First-principles data

rhombohedral ordered Si<sub>0.5</sub>Ge<sub>0.5</sub> (R-3m), (11-20)-oriented surface, film thickness: 7.9 Å, termination: H / PBEsol / ionization potential: 4.60 eV
rhombohedral indium copper oxide (InCu<sub>3</sub>O<sub>2</sub>) (R-3m), (0001)-oriented surface, slab thickness = 6.5 Å / LDA / ionization potential: 5.15 eV
monoclinic ordered WS<sub>1.5</sub>Se<sub>0.5</sub> (Cm), 2D sheet, 1 layer thick / HSE06@PBE (remark: doubtful) / ionization potential: 5.92 eV
MgGeN2 (P3m1), (11-20) surface, 8.0 Å film / PBEsol / ionization potential: 4.95 eV
SiSn (P63mc), (10-10) surface, 11.0 Å film, hydrogen-capped / PBE / ionization potential: 4.46 eV
bridgmanite (magnesium metasilicate), (001)-oriented surface, slab thickness = 7.1 Å / HSE06@PBE / ionization potential: 8.02 eV
lonsdaleite (carbon) (P6<sub>3</sub>/mmc), (10-10)-oriented surface, film thickness: 4.3 Å, termination: H / PBE+D3(BJ) / ionization potential: 3.56 eV
InSbTeSe<sub>2</sub>, 2D sheet / r2SCAN (remark: doubtful) / ionization potential: 5.79 eV